First-principles data

Formula, Symmetry, System, Method, Result
CdSiNSb, #156, "(11-20) slab, d_slab = 5.9 Å", PBE, surface energy 0.38 J/m²
ScInAlN3, #156, "(11-20) slab, d_slab = 9.4 Å", HSE03, computed smallest direct gap 1.081 eV